Simulation summary

β-Ga2O3 (C2/m), Mg on Ga's site next to S on O's site, charge 0, spin 1/2, on the O site with 3 Ga at a mean 1.91 Å and the Ga site with 6 O at a mean 2.00 Å, about C1 symmetry by DD-PBE0 on HSE06 geometries (remark: this charge is never the stable one) -> total gallium spin population 0.00 electrons, total magnesium spin population 0.04 electrons, total oxygen spin population 0.36 electrons, total sulfur spin population 0.61 electrons
ordered Hf0.5Zr0.5O2 (Pc, No. 7), O_i–Ta_Hf complex, polar orthorhombic, layer-by-layer Hf/Zr ordering on (001), defect charge +1, O site (nearest neighbors: 2 Zr at 2.04–2.16 Å, 1 Hf at 2.13 Å) by r²SCAN -> Bader partial charge q on one oxygen atom lying 0.9 Å from the defect center -0.68 e, Bader partial charge q on one oxygen atom lying 1.5 Å from the defect center -0.70 e, Bader partial charge q on one oxygen atom lying 1.9 Å from the defect center -1.33 e, Bader partial charge q on one oxygen atom lying 2.0 Å from the defect center -1.30 e, Bader partial charge q on one oxygen atom lying 2.5 Å from the defect center -1.29 e, Bader partial charge q on one oxygen atom lying 2.6 Å from the defect center -1.25 e
amorphous oxide with a metal composition of In:Ga:Zn = 2:1:1, O atom (neighbours In at 2.04 Å (which has 4 O), In at 2.12 Å (5 O), In at 2.21 Å (6 O), In at 2.35 Å (6 O)), defect-free quenched configuration #6, spectral broadening 1 eV, measured ZnO peak used as the energy calibration standard by r2SCAN with a full core hole (remark: not checked against measurements; a learned potential made the glass) -> oxygen K-edge photoabsorption cross section at peak 1 of 2 0.84 Mb, X-ray absorption cross-section σ at the 2nd of 2 O K-edge peaks 0.99 Mb
amorphous In-Zn oxide (In:Zn = 1:2), Zn atom (with a share of the trapped electrons; neighbours O at 2.01, 2.04 and 2.04 Å; nearest metal Zn at 2.45 Å; 1.74 Å from the defect) at an O vacancy holding one H (charge -1; as H on metal; the missing O was bonded to 4 Zn; nearest metals Zn at 1.7 Å, Zn at 1.7 Å, Zn at 1.9 Å, Zn at 2.3 Å and Zn at 3.2 Å) by HSE06 on r2SCAN geometries (remark: such values missed their lab check; a learned potential made the glass; it may ionize in a larger cell; metals trap two of the electrons, and in HSE06 such forms are almost never as stable as charge +1) -> C_Q (e²qQ/h) of ⁶⁷Zn -13.4 MHz, quadrupole asymmetry parameter η 0.37
F_O in amorphous In-Ga-Zn-O (In:Ga:Zn = 4:2:3) by r²SCAN (remark: a learned potential made the glass; not checked against measurements; a lower hop is often missed; one hop doesn't show how mobile it is) -> SD of the lowest hop barrier over sites, F hopping at charge +1 0.37 eV
H:Si(100)-2×1 with both atoms of every dimer singly terminated, reaction Si-H* + AlH3(NMe3) → Si-AlH2(NMe3)* + H2 (ligand exchange on a hydrogen-ended surface), 1.18 nm² supercell by rev-vdW-DF2//r2SCAN+rVV10 (remark: not checked against measurements; includes a rearrangement after desorption) -> desorption energy of the gaseous byproduct -0.10 eV
amorphous Ga-Zn oxide (Ga:Zn = 1:1), Ga atom (with a share of the trapped electrons; neighbours O at 1.85, 1.88 and 2.09 Å; nearest metal Ga at 2.52 Å; 1.67 Å from the defect) at an O vacancy holding one H (charge -1; as H on metal; the missing O was bonded to 2 Ga and 1 Zn; nearest metals Ga at 1.2 Å, Ga at 1.7 Å, Zn at 2.7 Å, Ga at 3.5 Å and Zn at 3.6 Å) by r²SCAN (remark: a learned potential made the glass; metals trap two of the electrons) -> sphere-projected s population difference for the same atom (defective minus defect-free) 0.11
amorphous SiO2 with 1.4 free OH per nm², one impact of a neutral 50 eV Ar atom, incident at 30° from the normal, on a line that passes 1.65 Å from O 0.6 Å below the top and 1.90 Å from Si 1.2 Å below the top, slab at 0 K by RPBE on r2SCAN geometries (remark: not checked against measurements; one trajectory, not a mean; a learned potential made the glass) -> net energy change of the relaxed slab plus any departed species at rest, relative to the pristine slab and the free projectile 4.57 eV